1. the gas-phase dissociation CuHCl → CuCl + H: CCSD(T)//ωB97X-D3(BJ) (remark: not checked against measurements) bond dissociation energy at 0 K 1.38 eV
2. silanol-terminated SiO2 (α-cristobalite, (101) face) with 4.9 single ≡Si–OH sites per nm², surface O atom (bonded to 2 Si, and to Y of the adsorbate; 1.7 Å below the adsorbate-free surface's top heavy atom) beside the adsorbed product of the step Y-O-H* + HfCl4 → Y-O-HfCl3* + HCl (earlier: YCp3 binds at O-H and loses Cp as CpH, then H2O replaces the grafted group's Cp with OH, releasing CpH (twice)), surface coverage 0.61 nm⁻²: r2SCAN on r2SCAN+rVV10 geometries (remark: one OH had gained or lost an atom beforehand, which the equation doesn't show; the product may have lower forms) Bader charge of O (ground state) -1.63 e, Bader charge of O (with the core hole, counting its charge) -0.92 e
3. zinc-blende Si0.5Ge0.5 in F-43m, No. 216, B-H pair (B_Ge–H_i), an ordered alloy, charge 0, atom: B with 1 H at 1.35 Å and 3 Si at 2.07 Å, part of the defect: r2SCAN ΔSCF (remark: such values missed their lab check, which had only other elements; one k-point can split like atoms by about 0.3 eV; less sure, as charge may have moved towards the hole) core-level B 1s binding-energy shift (relative to B on Ge's site at charge -1) 0.86 eV, final-state (screening) part of the B 1s shift (relative to B on Ge's site at charge -1) 0.01 eV
4. a-In-Zn-O (cation ratio In:Zn = 5:1), In atom (bonded to 6 O; 3.04 Å from the defect) at interstitial H (charge -1; as H on metal; nearest metals In at 1.8 Å, In at 2.6 Å, In at 2.7 Å, In at 3.0 Å and In at 3.1 Å): LAK on r2SCAN geometries (remark: such values missed their lab check, which had only other elements; a learned potential made the glass; usually not the lowest form at this charge) quadrupole coupling C_Q of ¹¹⁵In -182 MHz
5. reaction Rh(CH2CHCHCH2)* + O* → Rh* + CH2CHCHCH2O* on Rh(111): harmonic transition-state theory on r2SCAN+rVV10//rev-vdW-DF2 (remark: the same calculation in rev-vdW-DF2 missed its lab check on barriers; the saddle is only one stage's, and another may be higher; DFT didn't follow the whole path; the slab's lower magnetic state isn't used) log10 of the forward rate constant in s⁻¹ (200 °C, per site at unit coverages) -5.2, log10 of the forward rate constant in s⁻¹ (300 °C, per site at unit coverages) -2.1, log10 of the forward rate constant in s⁻¹ (400 °C, per site at unit coverages) 0.0, log10 of the backward rate constant in s⁻¹ (300 °C, per site at unit coverages) 5.6
6. otherwise H-covered Si(110), reaction SiH3* + H* → SiH2* + H2(g) (elimination from an adsorbed fragment; the group's H leaves with the other site's H) at two bonded surface atoms (Si-SiH3 and Si-H), 1.25 nm² cell: r2SCAN+rVV10 zero-point correction to the activation barrier -0.09 eV
7. threefold-coordinated Ga atom with one dangling bond and three N neighbours, near the interface between Si3N4 and the polar faces of Al0.25Ga0.75N, 0.6 Å into the Al0.25Ga0.75N from interface 1, the metal face, (0001), of Al0.25Ga0.75N against Si3N4, total charge 0, reaction: Ga• + H2O → Ga-OH + H: r2SCAN (remark: one path at one site in one model; the bonds that change differ from those named; the products have a lower arrangement; not checked against measurements) energy of the final state relative to the neutral dangling bond alone and H2O in the gas -0.23 eV
8. clean (0001) facet of Ru, reaction HfCp(NMe2)3 → C11H22HfN3* + H* (by C-H scission; HfCp(NMe2)3 = (cyclopentadienyl)tris(dimethylamido)hafnium) at a full inhibitor layer of trichloro(propyl)silane (bound by Si(nPr)Cl3 → SiC3H7Cl* + 2 Cl*; 1.3 per nm²), supercell area of 1.57 nm²: r2SCAN+rVV10 (remark: the inhibitors move aside, over an unknown barrier) reacting C-H distance at the transition state 1.55 Å, reacting H-Ru distance at the transition state 1.66 Å, reacting C-Ru distance at the transition state 2.07 Å
9. quartz-type GeO2, F-vacancy pair (F_O–V_O), ground-state configuration along the migration path: PBEsol (remark: a rival form or path lies close; not checked against measurements) relaxation volume (charge +1, Fermi level at the valence band top) -8.7 Å³, relaxation volume (charge +1, Fermi level at the conduction band bottom) -3.7 Å³
10. cubic CaF2 in Fm-3m, No. 225, B dopant on a Ca site (B_Ca): r2SCAN with HSE06 band edges (remark: the host's gap may be too narrow; this method missed its lab check) transition level above valence band (+1/-1) 7.14 eV, transition level below conduction band (+1/-1) 2.30 eV, transition level above valence band (-1/-2) 8.31 eV, transition level below conduction band (-1/-2) 1.13 eV
11. Cl on O's site in amorphous In-Ga oxide (In:Ga = 1:1), at an O site originally bonded to Ga at 1.84 Å, Ga at 1.86 Å, In at 2.08 Å: r2SCAN (remark: a learned potential made the glass; not checked against measurements; one site in one model; in a larger cell the conduction band may take its electrons; the ion has left its site, so it's more like an interstitial near a neutral vacancy; includes a lasting rearrangement of the glass) transition level below conduction band (+1/-1) -1.23 eV
12. a parallel bilayer of InSe in AbbA BccB stacking, under a vertical pressure of 2 GPa, sites lettered from the bottom, anions in capitals: LDA (remark: not checked against measurements) computed band gap 0.96 eV